DFT results

amorphous InGaZnO4 of low density (5.24 g/cm³), Ga atom (bonded to 4 O at 1.81 to 1.85 Å), defect-free, quenched sample 6 by r2SCAN with semicore states (remark: such values missed their lab check; a learned potential made the glass) → gallium-71 quadrupolar coupling C_Q 11.7 MHz